Calculated properties

InGaZnO4 (amorphous, low density, 5.53 g/cm³), O atom (neighbours Ga at 1.86 Å (which has 4 O), In at 2.07 Å (4 O), In at 2.23 Å (6 O); 2.83 Å from the defect) at an O vacancy (charge +1; the missing O was bonded to 1 In, 1 Ga and 2 Zn; nearest metals Ga at 1.8 Å, Zn at 2.0 Å, In at 2.3 Å, Zn at 2.6 Å and Ga at 3.5 Å); HSE06 on r2SCAN geometries (remark: not checked against measurements; a learned potential made the glass; this form is never the stable one in HSE06); ¹⁷O Fermi contact term -65.8 MHz; principal ¹⁷O hyperfine coupling constant of smallest magnitude -53.7 MHz; ¹⁷O HFC tensor principal value of intermediate magnitude -54.3 MHz; ¹⁷O HFC tensor principal value of greatest magnitude -89.5 MHz
amorphous SiO2 bearing 2.1 O-bound trimethylsilyl (TMS) groups and 2.1 OH per square nanometer, band of the symmetric Si-O stretch of OH bonded to Si (mixed with the bend of OH bonded to Si; motion of the slab's own bonds; one mode per cell), 1.5 nm² supercell; r2SCAN+rVV10 (remark: such values missed their lab check in r2SCAN+rVV10; one small patch, and a learned potential made the glass); harmonic normal-mode frequency 949 1/cm
reaction Ru(CH2CHCHCH2)(PhEt)* + O* → Ru(CH2CHCHCH2)* + cyclo[C(CH2CH3)CH(O)CHCHCHCH]* on Ru(10-15), PhEt: ethylbenzene; RPBE//rev-vdW-DF2 (remark: this method puts whole depositions too far uphill); ΔE_rxn (species adsorbed separately) 0.17 eV